Computed values

When the reaction O-H* + Ru(EtCp)2 → O-Ru(EtCp)* + EtCpH (Ru(EtCp)2 = bis(ethylcyclopentadienyl)ruthenium) at a full inhibitor layer of acetic acid (bound by AcOH + OH* → C2H3O2* + H2O; 3.4 per nm²), less one molecule per cell, on amorphous SiO2 surface with an OH density of 4.1 nm⁻² (lateral cell area: 1.45 nm²) is calculated with r²SCAN+rVV10 (remark: one patch of a glass that a learned potential made; the slab has a lower form), the Bader charge of the reacting O atom at the transition state is -1.57 e, the Bader charge of the reacting H atom at the transition state is 0.25 e, the Bader charge of the reacting Ru atom at the transition state is 0.80 e and the Bader charge of the reacting C atom at the transition state is -0.13 e.
We ran rev-vdW-DF2 on Ir(MeCp)(cod) adsorbed on Ir(211) precovered with 7.7 O per nm² (1.82 nm² cell, cod: 1,5-cyclooctadiene) (remark: an adsorbed state may be short-lived) and found that its shortest bond from adsorbate C to surface Ir is 2.25 Å, its longest Ir-C bond length within the adsorbate is 2.40 Å and its longest C-C bond length within the adsorbate is 1.54 Å.
When the reaction AlBr2* + F* + SiBr4(g) → AlBr3* + SiFBr3(g) at a top Al atom (originally bonded to 5 F) on AlF3 in amorphous form (lateral cell area of 1.39 nm²) is calculated with HSE06-D3(BJ)//r²SCAN+rVV10 (remark: not checked against measurements; a state may be metastable; one site of one small amorphous model), the reaction energy of the ligand's uptake is 0.54 eV.
When the reaction CH3C(O)CH2O* → CH3C(CH2)O* + O* on Cu(111) is calculated with rev-vdW-DF2 (remark: this method missed its lab check), the activation barrier from the adsorbed reactant is 0.99 eV.
We ran HSE06 ΔSCF on an O atom (bonded to 3 Al at 1.74 to 1.91 Å; 2.8 Å from the defect's centre; 3.2 Å into the amorphous Al2O3 from the interface) at an O vacancy with added N (charge 0; spin moment 1 μB; 5.3 Å into the amorphous Al2O3 from the interface) in a stack of amorphous Al2O3/amorphous In3GaZn2O8 heterostructure (remark: atoms' shifts narrowly missed their lab check; one small model of the interface; the mean of any spin-split line) and found that its core-level O 1s binding-energy shift (relative to the same atom without the defect) is -0.12 eV.
When Pt on Si's site next to interstitial F in diamond cubic Si (space group Fd-3m) (charge 0, spin 1/2, about Cs symmetry, nucleus: Pt with 4 Si at 2.25 to 2.35 Å, part of the defect and with the most spin) is calculated with r²SCAN on HSE06 geometries (remark: transition-metal guests' couplings missed their lab check; sensitive to the k-mesh; much of the isotropic part may be the PAW potential's error; the orbital term is left out, and may be large; in a test radical the isotropic part was over 25% off the all-electron value), the isotropic ¹⁹⁵Pt hyperfine coupling a is -477 MHz.
We ran r²SCAN on an O atom (bonded to 3 Ga; 3.45 Å from the defect) at an O vacancy holding one H (charge +1; as H on metal; the missing O was bonded to 3 Ga; nearest metals Ga at 1.9 Å, Ga at 2.2 Å, Ga at 2.3 Å, Ga at 3.3 Å and Ga at 3.7 Å) in amorphous Ga2O3 (remark: not checked against measurements; a learned potential made the glass; without the cell's charged background, about 0.2 eV higher per unit of positive charge; with the core hole its sign may differ) and found that its initial-state O 1s binding-energy shift (relative to its element's mean in the defect-free film) is -0.50 eV and its initial-state O 1s binding-energy shift (relative to the same atom without the defect) is 0.03 eV.
When Mg-Ti co-doped wurtzite GaN with 25% Mg and 25% Ti on the cation sites (cell and ions relaxed to zero stress, one Ga24Mg12Ti12N48 SQS cell, single ferroelectric domain) is calculated with PBEsol (remark: the same calculation in r2SCAN+rVV10 missed its lab check), the piezoelectric constant d33 is 9.5 pm/V, the piezoelectric constant d31 is -3.8 pm/V, the piezoelectric constant d15 is -3.1 pm/V and the piezoelectric constant d33,f of a clamped film (along c) is 5.86 pm/V.
When the gas-phase reaction HiPr-amd → CH3CH(CH3)NHC(CH3)NH + CH3CHCH2 (HiPr-amd: N,N'-diisopropylacetamidine) is calculated with CCSD(T)//PBE0-D3(BJ) (remark: the same calculation in ωB97M-V missed its lab check on main-group barriers), the activation enthalpy at 298 K (one step) is 272.2 kJ/mol.
We ran r²SCAN+rVV10 on the ligand transfer O* + SiF4 → O-SiF3* + F*, which hands F to a top Al atom (originally bonded to 3 O) on bare amorphous Al2O3 (1.11 nm² cell) (remark: one patch of a glass that a learned potential made; the saddle may be that of another motion) and found that its F-Al distance at the transition state (a bond that the reaction forms) is 1.71 Å, its Si-O distance at the transition state (a bond that the reaction forms) is 1.65 Å, its Si-F distance at the transition state (a bond that the reaction breaks) is 2.20 Å and its lower bound on the transition state's imaginary frequency is 76 cm-1.
When Au at the Zr position in monoclinic HZO (space group P2_1, #4) (atomically ordered alloy) is calculated with DD-RSH-CAM, the distance from the Au atom to its nearest neighbour, O (charge +1) is 1.97 Å, the displacement of the Au atom from the lattice site (charge +1) is 0.34 Å, the distance from the Au atom to its nearest neighbour, O (charge 0) is 1.98 Å, the displacement of the Au atom from the lattice site (charge 0) is 0.29 Å, the distance from the Au atom to its nearest neighbour, O (charge -1) is 1.97 Å and the displacement of the Au atom from the lattice site (charge -1) is 0.26 Å.
When the gas-phase dissociative electron attachment e⁻ + AsHMe2 → AsMe2⁻ + H is calculated with B2GP-PLYP-D3(BJ)//ωB97X-D3(BJ) (remark: not checked against measurements), the thermochemical threshold energy at 0 K is 2.37 eV.
We ran ωB97M-V//PBE0-D3(BJ) on the gas-phase reaction Sn(OtBu)4 + H2O → Sn(OH)(OtBu)3 + tBuOH (remark: not checked against measurements) and found that its reaction enthalpy at 298 K is 12.5 kJ/mol, its Gibbs energy of reaction at 298 K and 1 bar is -4 kJ/mol, its Gibbs energy of reaction at 500 K and 1 bar is -18 kJ/mol and its Gibbs energy of reaction at 700 K and 1 bar is -33 kJ/mol.
When the first intermediate formed when water, aided by H3PO4, cleaves the Si-N bond of the silicon nitride model cluster Si(NH2)2(OH)-N(SiH3)2 in aqueous solution (3 further explicit waters, etchant at 1 mol/L, associative path; at this point: adduct) is calculated with B3LYP-D4/C-PCM, the Si-N distance (bond to the leaving group) is 1.757 Å.
We ran r²SCAN+rVV10//rev-vdW-DF2 on *SiHBr2 → *SiHBr + *Br on Mo3Si(110) (Si-terminated) (remark: the same calculation in rev-vdW-DF2 missed its lab check) and found that its activation barrier from the adsorbed reactant is 0.09 eV.
When gaseous SnOI (name: iodooxotin) is calculated with ωB97X-D3(BJ), the zero-point energy is 0.055 eV.
When the first transition state in the aqueous cleavage of the Si-O bond of Si(OH)3-OSi(OH)3 (a cluster model of SiO2) by water (helped by ethylenediamine) (3 further explicit waters, etchant at 1 mol/L, associative path; at this point: Si-O forms and H transfer) is calculated with B3LYP-D4/C-PCM, the Si-O distance (bond to the leaving group) is 1.637 Å, the magnitude of the imaginary frequency is 123 cm-1, the Si-O distance (forming bond) is 2.111 Å and the angle between the forming bond and the bond to the leaving group is 83 degrees.
We ran HSE06 on r²SCAN geometries on an O atom (bonded to 2 In and 1 Ga; 3.86 Å from the defect) at an O vacancy (charge +2; the missing O was bonded to 1 In and 3 Zn; nearest metals In at 2.2 Å, Zn at 2.3 Å, Zn at 2.4 Å, Zn at 2.5 Å and Ga at 3.6 Å) in amorphous InGaZnO4 of low density (5.24 g/cm³) (remark: such values missed their lab check; a learned potential made the glass; includes a lasting rearrangement of the glass) and found that its quadrupole coupling C_Q of ¹⁷O is 5.74 MHz.
When interstitial H next to interstitial O in monoclinic ZrO2 (space group P21/c) (charge 0, spin 1/2, about C1 symmetry, nucleus: O with 3 Zr at 2.04 to 2.13 Å, 2.38 Å from the atom with the most spin) is calculated with HSE06 (remark: this charge is never the stable one), the net p spin on the atom (in its PAW sphere) is 0.062 electrons.
We ran optB86b-vdW on r²SCAN geometries on interstitial Mn (Mn_i) diffusion in cubic tantalum (space group Im-3m, #229) (remark: not checked against measurements; a lower path may be missing) and found that its solution energy at the highest saddle (against bulk Mn) is 3.25 eV.
We ran r²SCAN on an O atom (bonded to 2 In and 2 Zn; 3.98 Å from the defect) at an O vacancy holding two H (charge +2; as one H on metal and a hydroxyl; the missing O was bonded to 2 In and 2 Zn; nearest metals In at 2.0 Å, Zn at 2.1 Å, In at 2.7 Å, Zn at 3.3 Å and Zn at 3.4 Å) in amorphous In-Zn oxide (In:Zn = 2:1) (remark: such values missed their lab check; a learned potential made the glass) and found that its quadrupole coupling C_Q of ¹⁷O is 1.91 MHz and its field-gradient asymmetry η is 0.79.
When a single Ru adatom on Mo(110) with 0.25 ML In substituted into the top layer is calculated with r²SCAN+rVV10 (remark: the added element's arrangement is assumed), the distance to the nearest Mo atom (at its lowest site) is 2.41 Å, the height above the clean surface's outermost atom (at its lowest site) is 1.11 Å, the Bader charge (at its lowest site) is -0.61 e and the magnitude of its Hirshfeld spin moment (at its lowest site) is 0.00 μB.
When polar orthorhombic (Pca21) ZrO2 with Be on 3.12% of the cation sites and compensating vacancies on 1.56% of the O sites ((001) film at -2% biaxial strain, one quasi-random Zr31BeO63 cell) is calculated with PBEsol (remark: not checked against measurements), the lattice constant a is 5.148 Å, the lattice constant b is 4.967 Å and the lattice constant c is 5.136 Å.
When the transition state of the gas-phase reaction Mo(MeCp)(CO)(NO) + Si(OH)(NH2)3 → MoH(OSi(NH2)3)(MeCp)(CO)(NO) (singlet path; second reactant: a molecular model of a silanol on nitride; surface modeled: silicon nitride) is calculated with ωB97X-D3(BJ), the magnitude of the imaginary frequency is 1340 cm-1, the C-H distance (additional bond between the two reactants) is 1.70 Å, the C-H Mayer bond order (additional bond between the two reactants) is 0.23 and the total Hirshfeld charge on the first reactant's atoms is 0.14 e.